First-principles data

Crystal, Case, Theory, Remark, Result
GaAs, "point defect Zr_Ga, charge +1, no free-carrier scattering, 1e20 defects/cm³", r2SCAN + T-matrix and Boltzmann transport, this method missed its lab check on dopants that give free carriers; the defect's scattering is probably a little low, LTC at 300 K with the defect modelled solely by changes in interatomic force constants 24.7 W/(m·K)
cyclo[C(O)CCHCHCHCCH₂CH₂] surface species on rhodium (211), -, rev-vdW-DF2, this method missed its lab check, "formation energy E_f with respect to gaseous H₂O, CH₄ and H₂ 7.13 eV"
"AlMe2(OiPr) adsorbed on a free monolayer of MoS2, with one top S in 16 missing", "coverage 0.72 per nm², intact", rev-vdW-DF2//r2SCAN+rVV10, "not checked against measurements; counts from the monomer, though the vapour can be largely dimers", adsorbate binding energy E_b (more negative = stronger binding) -0.70 eV
amorphous In-Ga-Zn-O (In:Ga:Zn = 2:2:1), "In atom (bonded to 6 O; 3.84 Å from the defect) at interstitial H (charge +1; as a hydroxyl; nearest metals Ga at 2.3 Å, Ga at 2.4 Å, Ga at 2.6 Å, Zn at 2.7 Å and In at 2.7 Å)", r²SCAN, "such values missed their lab check, which had only other elements; a learned potential made the glass", ¹¹⁵In quadrupolar coupling constant C_Q 130 MHz; EFG tensor asymmetry 0.75
"SiO₂(101) (α-cristobalite, single SiOH: 4.9 nm⁻²)", "surface O atom (bonded to Si, and to Si of the adsorbate; 0.4 Å below the adsorbate-free surface's top heavy atom) beside the adsorbed product of the step O-H* + SiPh(OMe)3 → O-SiPh(OMe)2* + MeOH, coverage 0.61 per nm²", HSE06 ΔSCF on r2SCAN+rVV10 geometries, "its lab check passed, but had no case like this; the product may have lower forms", "O 1s binding energy (referenced to the vacuum level of the adsorbate-free surface, calibrated to one measured line) 537.94 eV; O 1s BE shift from the substrate signal -0.01 eV"
hydrogen-terminated silicon (111) surface with a single hydrogen atom on every outermost silicon atom, "ordered monolayer of the alkyne C8H6 (Si-H* + R-C≡CH → Si-CH=CHR*, R = phenyl), 3.13 molecules per nm², 2 per cell", rev-vdW-DF2, not checked against measurements, "average reaction energy per adsorbate (uncoated surface and gas as reference, negative = favourable) -2.36 eV; energy change per unit area on reaction of the gas with the uncoated surface (negative if energy is released) -7.4 eV/nm²"
the reaction SiF2* → SiF* + F* on Ni/Si-terminated NiSi(010) (axes b < a < c), -, r2SCAN+rVV10//rev-vdW-DF2, the same calculation in rev-vdW-DF2 missed its lab check, activation barrier relative to the adsorbed reactant 0.25 eV; E_TS relative to the gas-phase reactant -2.46 eV
"Al₀.₆₇Sc₀.₃₃N with 16.7% cation-site La doping in the layered-hexagonal (h-BN-type) phase, layers held planar", "clamped to the wurtzite phase's (0001) plane at +1% biaxial strain, one quasi-random Al24Sc16La8N48 cell", r²SCAN, not checked against measurements, ΔE relative to the wurtzite film 219.0 meV per formula unit
otherwise hydrogen-terminated Si(001) 2x1 surface, "reaction Si2H5* → SiH* + SiH4(g) (elimination from an adsorbed fragment; the group's SiH3 leaves with one of its own H atoms) at the two atoms of one dimer (Ge-Si2H5 and Ge-H), 2.36 nm² cell", HSE06-D3(BJ)//r2SCAN+rVV10, not checked against measurements, "E_a (relative to the path's starting point) 1.89 eV; reverse barrier relative to an intermediate state 0.11 eV; max(E_j − E_i) over all states i and later states j of the reaction path, including the desorbed state 2.10 eV"
amorphous InGaZnO4 (cooled at 3 K/ps), "Zn atom (neighbours O at 1.87, 1.98, 2.02 and 2.43 Å; H at 1.70 Å; nearest metal Zn at 2.80 Å; 1.7 Å from the defect) at an O vacancy holding one H (charge 0; as H on metal; the missing O was bonded to 2 In, 1 Ga and 1 Zn; nearest metals In at 1.6 Å, Ga at 2.3 Å, Zn at 2.3 Å, In at 2.4 Å and Ga at 3.4 Å)", LAK on r2SCAN geometries, not checked against measurements; a learned potential made the glass; it may ionize in a larger cell; the isotropic part lacks core polarization; this form is never the stable one in HSE06, A_iso(⁶⁷Zn) 23.6 MHz; ⁶⁷Zn hyperfine coupling A_xx (smallest-magnitude principal value) 21.2 MHz; ⁶⁷Zn hyperfine tensor eigenvalue of second-largest magnitude 21.8 MHz; largest-magnitude principal value of the ⁶⁷Zn hyperfine tensor 27.9 MHz
amorphous In-Ga-Zn-O (In:Ga:Zn = 1:1:2), "O atom (bonded to 2 In, 1 Ga and 1 Zn; 3.96 Å from the defect) at interstitial H (charge +1; as a hydroxyl; nearest metals Ga at 2.3 Å, Zn at 2.4 Å, Zn at 2.5 Å, Zn at 2.6 Å and In at 3.1 Å)", r²SCAN, such values missed their lab check; a learned potential made the glass, ¹⁷O NMR quadrupolar coupling parameter C_Q 3.90 MHz; EFG tensor asymmetry 0.83
fluorine-doped silicate glass (SiOF) with 7 at% F (Si₃₆F₈O₆₈ supercell), "reaction Si-F + H2 → Si-H + HF of one molecule with one Si-F bond, lowest found in a search over such bonds", PBE0-D3(BJ) on r2SCAN+rVV10 geometries, "barely checked against measurements; the glass is a bond-switching model; probably about 0.2 eV too low, to judge by coupled cluster on molecules", reaction barrier measured from the free molecule and the empty glass 2.48 eV
Sn-alloyed polar Pca2₁ ZrO₂ with Sn on 12.5% of cation sites, "stress-free, one quasi-random Zr28Sn4O64 cell, lowest unconstrained path found for polarization reversal in 32 formula units", r2SCAN+rVV10, the saddle is unconfirmed, transition-state cell volume normalized per cation site 34.17 Å3; calculated E_gap (at the transition state) 4.43 eV
gas-phase reaction AlBr3(NHMe2) → AlBr3 + HNMe2, -, ωB97M(2)//PBE0-D3(BJ), this method missed its lab check, "bond dissociation enthalpy, ΔH_298 179.0 kJ mol⁻¹"
amorphous In-Ga-Zn-O (In:Ga:Zn = 3:1:2), "O atom (bonded to 1 In, 1 Ga and 2 Zn; 3.94 Å from the defect) at interstitial H (charge -1; as H on metal; nearest metals Zn at 1.8 Å, In at 1.9 Å, Zn at 2.5 Å, In at 2.7 Å and Ga at 3.3 Å)", HSE06 on r2SCAN geometries, "such values missed their lab check; a learned potential made the glass; usually not the lowest form at this charge; includes a lasting rearrangement of the glass; the sign means little, as η is near 1", ¹⁷O NMR quadrupolar coupling parameter C_Q -2.12 MHz
gas-phase dissociative ionization e⁻ + AlCl2(StBu) → AlCl2 + StBu⁺ (rearranged) + 2 e⁻, -, PBE0-D3(BJ)//ωB97X-D3(BJ), not checked against measurements, thermochemical threshold E_th(0 K) 10.02 eV